* amorphous indium gallium zinc oxide with an atomic ratio of In:Ga:Zn = 2:1:2, O atom (of a hydroxyl; neighbours In at 2.21 Å (which has 6 O), In at 2.32 Å (6 O), In at 2.34 Å (5 O); H at 0.993 Å; 0.99 Å from the defect) at interstitial H (charge +1; as a hydroxyl; nearest metals In at 2.5 Å, Ga at 2.7 Å, In at 2.7 Å, In at 2.9 Å and Ga at 2.9 Å), 1 eV broadening applied, energy calibrant: measured ZnO peak: LAK with a full core hole on r2SCAN geometries (remark: not checked against measurements; a learned potential made the glass) O K-edge σ_abs at peak 1 of 2 1.04 Mb, O K-edge XANES peak height (absolute cross section, 2nd of 2 peaks) 1.24 Mb
* reduced-density amorphous InGaZnO4 (ρ = 4.75 g cm⁻³), O atom (neighbours Ga at 1.80 Å (which has 4 O), Zn at 1.90 Å (4 O), Zn at 2.01 Å (4 O); 1.72 Å from the defect) at an O vacancy (charge +2; the missing O was bonded to 1 In, 1 Ga and 1 Zn; nearest metals Zn at 1.7 Å, In at 2.3 Å, Ga at 2.3 Å, Ga at 3.3 Å and Zn at 3.5 Å), 1 eV broadening applied, energy calibrant: measured ZnO peak: LAK with a full core hole on r2SCAN geometries (remark: not checked against measurements; a learned potential made the glass) O K-edge σ_abs at peak 1 of 2 1.41 Mb, O K-edge XANES peak height (absolute cross section, 2nd of 2 peaks) 0.47 Mb
* amorphous In-Ga oxide (In:Ga = 1:1), O atom (neighbours Ga at 1.84 Å (which has 4 O), In at 2.15 Å (5 O), In at 2.18 Å (6 O)), defect-free, quenched sample 3, 1 eV broadening, energy scale calibrated to ZnO's measured peak: r2SCAN with half a core hole (remark: not checked against measurements; a learned potential made the glass) O K-edge σ_abs at peak 1 of 3 0.89 Mb, O K-edge XANES peak height (absolute cross section, 2nd of 3 peaks) 0.92 Mb, peak absorption cross section σ_peak at the oxygen K edge (3rd peak out of 3) 0.95 Mb
* amorphous indium gallium zinc oxide with an atomic ratio of In:Ga:Zn = 4:2:3, O atom (neighbours Ga at 1.94 Å (which has 5 O), Zn at 1.96 Å (4 O), In at 2.21 Å (6 O), In at 2.25 Å (5 O); 2.45 Å from the defect) at an O vacancy (charge 0; the missing O was bonded to 3 In and 1 Zn; nearest metals In at 1.9 Å, In at 2.2 Å, Zn at 2.3 Å, In at 2.3 Å and Zn at 3.2 Å), 1 eV broadening applied, energy calibrant: measured ZnO peak: r2SCAN with a full core hole (remark: not checked against measurements; a learned potential made the glass; it may ionize in a larger cell) O K-edge σ_abs at peak 1 of 4 1.20 Mb, O K-edge XANES peak height (absolute cross section, 2nd of 4 peaks) 0.65 Mb, peak absorption cross section σ_peak at the oxygen K edge (3rd peak out of 4) 0.53 Mb, O K-edge NEXAFS peak height (absolute cross section, 4th of 4 peaks) 0.49 Mb
* amorphous indium gallium zinc oxide with an atomic ratio of In:Ga:Zn = 5:1:3, O atom (neighbours Zn at 1.91 Å (which has 4 O), In at 2.10 Å (5 O), Zn at 2.19 Å (5 O), In at 2.34 Å (6 O)), defect-free, melt-quenched sample 4, broadened by 1 eV, energy scale aligned to the experimental peak of ZnO: r2SCAN with half a core hole (remark: not checked against measurements; a learned potential made the glass) O K-edge σ_abs at peak 1 of 4 1.03 Mb, O K-edge XANES peak height (absolute cross section, 2nd of 4 peaks) 0.80 Mb, peak absorption cross section σ_peak at the oxygen K edge (3rd peak out of 4) 0.65 Mb, O K-edge NEXAFS peak height (absolute cross section, 4th of 4 peaks) 0.64 Mb
* amorphous indium gallium zinc oxide with an atomic ratio of In:Ga:Zn = 1:3:2, O atom (neighbours Ga at 1.83 Å (which has 4 O), Zn at 1.92 Å (4 O), Zn at 1.92 Å (4 O); 3.5 Å from the defect) at an O vacancy (charge 0; the missing O was bonded to 2 In and 1 Ga; nearest metals Ga at 1.6 Å, In at 1.7 Å, In at 2.2 Å, Zn at 2.7 Å and Ga at 2.7 Å), 1 eV broadening applied, energy calibrant: measured ZnO peak: r2SCAN with a full core hole (remark: not checked against measurements; a learned potential made the glass) O K-edge σ_abs at peak 1 of 4 0.93 Mb, O K-edge XANES peak height (absolute cross section, 2nd of 4 peaks) 1.00 Mb, peak absorption cross section σ_peak at the oxygen K edge (3rd peak out of 4) 0.51 Mb, O K-edge NEXAFS peak height (absolute cross section, 4th of 4 peaks) 0.49 Mb
* amorphous Ga2O3, O atom (neighbours Ga at 1.82 Å (which has 4 O), Ga at 1.90 Å (5 O), Ga at 1.97 Å (5 O)), defect-free, melt-quenched sample 3, broadened by 1 eV, energy scale aligned to the experimental peak of ZnO: r2SCAN with a full core hole (remark: not checked against measurements; a learned potential made the glass) O K-edge σ_abs at peak 1 of 3 1.05 Mb, O K-edge XANES peak height (absolute cross section, 2nd of 3 peaks) 0.90 Mb, peak absorption cross section σ_peak at the oxygen K edge (3rd peak out of 3) 0.82 Mb
* amorphous In-Ga mixed oxide with a molar In-to-Ga ratio of 3:1, O atom (neighbours Ga at 1.88 Å (which has 4 O), Ga at 1.94 Å (5 O), In at 2.12 Å (5 O); 2.93 Å from the defect) at an O vacancy (charge 0; the missing O was bonded to 3 In and 1 Ga; nearest metals Ga at 1.6 Å, In at 1.9 Å, In at 2.4 Å, In at 2.5 Å and In at 3.7 Å), 1 eV broadening applied, energy calibrant: measured ZnO peak: r2SCAN with a full core hole (remark: not checked against measurements; a learned potential made the glass) O K-edge σ_abs at peak 1 of 5 0.82 Mb, O K-edge XANES peak height (absolute cross section, 2nd of 5 peaks) 0.76 Mb, peak absorption cross section σ_peak at the oxygen K edge (3rd peak out of 5) 0.70 Mb, O K-edge NEXAFS peak height (absolute cross section, 4th of 5 peaks) 0.63 Mb, O K-edge NEXAFS peak height (absolute cross section, 5th of 5 peaks) 0.67 Mb
* amorphous indium gallium zinc oxide with an atomic ratio of In:Ga:Zn = 5:1:6, O atom (neighbours Ga at 1.84 Å (which has 4 O), In at 2.21 Å (6 O), In at 2.36 Å (5 O)), defect-free, melt-quenched sample 3, broadened by 1 eV, energy scale aligned to the experimental peak of ZnO: r2SCAN with half a core hole (remark: not checked against measurements; a learned potential made the glass) O K-edge σ_abs at peak 1 of 3 0.98 Mb, O K-edge XANES peak height (absolute cross section, 2nd of 3 peaks) 1.02 Mb, peak absorption cross section σ_peak at the oxygen K edge (3rd peak out of 3) 0.75 Mb
* amorphous In-Ga-Zn oxide (In:Ga:Zn = 1:3:6), O atom (neighbours Ga at 1.81 Å (which has 4 O), Zn at 2.03 Å (5 O), Zn at 2.03 Å (5 O), In at 2.49 Å (6 O)), defect-free, quenched sample 4, 1 eV broadening, energy scale calibrated to ZnO's measured peak: r2SCAN with half a core hole (remark: not checked against measurements; a learned potential made the glass) O K-edge σ_abs at peak 1 of 3 1.09 Mb, O K-edge XANES peak height (absolute cross section, 2nd of 3 peaks) 0.83 Mb, peak absorption cross section σ_peak at the oxygen K edge (3rd peak out of 3) 0.99 Mb
* amorphous In-Ga-Zn oxide (In:Ga:Zn = 1:1:4), O atom (neighbours Ga at 1.83 Å (which has 5 O), Zn at 1.95 Å (4 O), In at 2.06 Å (6 O)), defect-free, quenched sample 3, 1 eV broadening, energy scale calibrated to ZnO's measured peak: r2SCAN with half a core hole (remark: not checked against measurements; a learned potential made the glass) O K-edge σ_abs at peak 1 of 3 1.08 Mb, O K-edge XANES peak height (absolute cross section, 2nd of 3 peaks) 0.91 Mb, peak absorption cross section σ_peak at the oxygen K edge (3rd peak out of 3) 0.53 Mb
* amorphous indium gallium zinc oxide with an atomic ratio of In:Ga:Zn = 10:1:1, O atom (neighbours Zn at 1.94 Å (which has 4 O), In at 2.03 Å (4 O), In at 2.03 Å (6 O)), defect-free melt-quenched model 4, after rearrangement to a lower-energy configuration, 1 eV broadening, energies calibrated against the measured peak of ZnO: LAK with a full core hole on r2SCAN geometries (remark: not checked against measurements; a learned potential made the glass) O K-edge σ_abs at peak 1 of 3 0.78 Mb, O K-edge XANES peak height (absolute cross section, 2nd of 3 peaks) 0.97 Mb, peak absorption cross section σ_peak at the oxygen K edge (3rd peak out of 3) 0.41 Mb